## 2H-WSe2 (P63/mmc, No. 194), P(Se) defect, 2H polytype, experimental lattice constants, charge state -1
r2SCAN meta-GGA results
remark: such values missed their lab check, which had only other elements
initial-state W 4f binding-energy shift from the perfect crystal (mean over 3 atoms 2.4 Å from the defect's centre): -0.62 eV
initial-state Se 3d binding-energy shift from the perfect crystal (mean over 2 atoms 3.3 Å from the defect's centre, the lower in value of 2 sorts there): -0.42 eV
initial-state Se 3d binding-energy shift from the perfect crystal (mean over 5 atoms 3.3 Å from the defect's centre, the higher in value of 2 sorts there): -0.38 eV
initial-state Se 3d binding-energy shift from the perfect crystal (mean over 3 atoms 3.7 Å from the defect's centre): -0.19 eV
initial-state W 4f binding-energy shift from the perfect crystal (mean over 2 atoms 4.1 Å from the defect's centre): -0.35 eV
initial-state Se 3d binding-energy shift from the perfect crystal (mean over 4 atoms 4.6 Å from the defect's centre): -0.39 eV

## clean anatase TiO2(101) surface, ordered monolayer of the carboxylic acid C7H6O2 (R-COOH → RCOO* + H*, R = phenyl, H* on a surface anion), 5.17 molecules/nm², 2 per cell
rev-vdW-DF2 results
remark: this kind of calculation missed its lab check; such tilts were far too large; protons moved, so the layer isn't quite the equation's product
mean tilt of the tails from the surface normal: 15 degrees

## 4H-SiC, V(C)–P(C) complex, charge-state-specific ground-state geometry
DD-r²SCAN results
remark: not checked against measurements
relaxation volume (charge +1, Fermi level at the valence band top): 9.3 Å³
relaxation volume (charge +1, Fermi level at the conduction band bottom): 9.8 Å³
slope of the formation energy with tensile biaxial strain in the (001) plane (charge +1, Fermi level at the valence band top): -247 meV/%
slope of the formation energy with tensile strain under uniaxial stress along [100] (charge +1, Fermi level at the valence band top, minimum over orientations): -152 meV/%
slope of the formation energy with tensile strain under uniaxial stress along [100] (charge +1, Fermi level at the valence band top, maximum over orientations): 9 meV/%

## bare (10-10) surface of wurtzite ZnO, reaction ZnCl2* + CH3CN(g) → ZnCl2(CH3CN)* at a top Zn atom (originally bonded to 3 O), 1.34 nm² surface cell
ωB97M-V//r²SCAN+rVV10 results
remark: not checked against measurements; a state may be metastable
reaction energy of the ligand's uptake: -0.75 eV

## ZrCl4 adsorbate on a clean TiN(100) substrate, molecular adsorption, coverage 0.86 nm⁻²
rev-vdW-DF2 results
shortest bond from adsorbate Zr to surface N: 2.07 Å

## interstitial N in a stack of orthorhombic Hf0.5Zr0.5O2 between TiN(111) electrodes with 5.6 more O per nm², d = 1.4 Å from the electrode's outermost plane, interface 2, 6.3×10¹³ cm^-2
HSE06 hybrid DFT results
remark: one site in one model; the defect moves or rebonds away from this site; run without spin; not checked against measurements
formation energy at the electrode's Fermi level (against N2 molecules): -1.52 eV

## amorphous oxide with a metal composition of In:Ga:Zn = 1:1:2, Zn atom (bonded to 4 O; to 5 O without the defect; 2.38 Å from the defect) at an O vacancy (charge +2; the missing O was bonded to 1 In, 1 Ga and 2 Zn; nearest metals Zn at 2.4 Å, Zn at 2.4 Å, Ga at 2.6 Å, Zn at 3.3 Å and Ga at 3.4 Å)
LAK on r²SCAN geometries results
remark: such values missed their lab check; a learned potential made the glass; includes a lasting rearrangement of the glass
quadrupole coupling C_Q of ⁶⁷Zn: -23.2 MHz

## amorphous HfO2 surface with an OH density of 6.7 nm⁻², reaction C3H9OSi* + H* → C3H10OSi at a full inhibitor layer of methoxytrimethylsilane (bound by SiMe3(OMe) + H* → SiC3H9* + CH4O; 2.5 per nm²), 1.19 nm² supercell
ωB97M-V//r²SCAN+rVV10 results
remark: r2SCAN+rVV10 missed its lab check on layers' densities and losses; one patch of a glass that a learned potential made
activation barrier: 0.88 eV
reaction energy (to the adsorbed products): 0.82 eV
reaction energy (to the separated products): 2.36 eV
desorption energy of the gaseous product: 1.54 eV

## the reaction SiHOC(CH3)(CHC(CH3)(O))* → acac* + SiH* on Mo(111), acac: acetylacetonate
r²SCAN+rVV10//rev-vdW-DF2 results
remark: not checked against measurements
reaction energy (each species adsorbed separately): -0.63 eV

## amorphous In-Ga mixed oxide with a molar In-to-Ga ratio of 1:1, In atom (bonded to 6 O at 2.10 to 2.26 Å), quenched, defect-free, sample ID 1
LAK on r²SCAN geometries results
remark: such values missed their lab check, which had only other elements; a learned potential made the glass
quadrupole coupling C_Q of ¹¹⁵In: 214 MHz

## Si44N62H26 model of a-SiN:H with 20% hydrogen content, one Xe atom, static geometry at the minimum-energy site of one simulation cell, centre 0.73 Å from the closest atom of the guest-free glass, closest contact Xe···H = 2.42 Å
r²SCAN+rVV10 results
remark: the glass is a bond-switching model; counted from a lower form of the glass
harmonic wavenumber of the guest with the glass held still (highest mode): 120 cm-1
harmonic wavenumber of the guest with the glass held still (2nd highest mode): 80 cm-1
harmonic wavenumber of the guest with the glass held still (3rd highest mode): 60 cm-1

## O* on hcp Ru(10-11), one adsorbate per cell, cleavage plane chosen to leave the surface layer 0.34 Å above the adjacent layer, periodic surface cell of 105 Å²
r2SCAN meta-GGA results
remark: not checked against measurements
fraction of reflected electrons that keep their in-plane wavevector: 0.74
fraction of electrons reflected into another band: 0.58

## aqueous etch step in which H2O, aided by ethylenediamine (en), breaks the Ge-Si bond of the SiGe model cluster GeH2(SiH3)-SiH3, reactants plus 3 explicit H2O, etchant conc. 1 M, direct non-adduct route
ωB97M-V/C-PCM//B3LYP-D4 results
remark: this method missed its lab check; no saddle was found, so a constrained structure stands in for it
Gibbs energy of the first transition state relative to the separated reactants (Ge-O forms and Ge-Si breaks, 25 °C): 149.7 kJ/mol

## conversion of H2O and Si(SiH3)3(SiH2OH) to SiH2(OH)2 and SiH(SiH3)3 in an aqueous medium, undissociated solutes at 1 mol L⁻¹ in pure water, no explicit solvent molecules
r²SCAN-D4/SMD//B3LYP-D4 results
remark: checked against only a few measurements
Gibbs energy of reaction at 25 °C: -97.7 kJ/mol

## aqueous cleavage of the Si-O bond of SiH2(OH)-OSiH3 (a cluster model of hydrogen silsesquioxane) by water (helped by H3PO4), 3 added explicit waters, c(etchant) = 1 mol/L, along the associative path
PBE0-D3(BJ)/SMD//B3LYP-D4 results
remark: this method missed its lab check; the change with temperature is unreliable
log10 of the Eyring rate per bond in s⁻¹ (80 °C, 1 mol/L of etchant): 1.6
log10 of the Eyring rate per bond in s⁻¹ (160 °C, 1 mol/L of etchant): 1.8

## EtOH adsorbed on β-Si3N4(0001) with 6.0 OH and 6.0 NH per nm², molecular adsorption, coverage 0.67 nm⁻²
RPA+rSE@PBEsol//r²SCAN+rVV10 results
remark: not checked against measurements; the surface is metastable, as it has a lower form
adsorption energy (negative if bound): -0.74 eV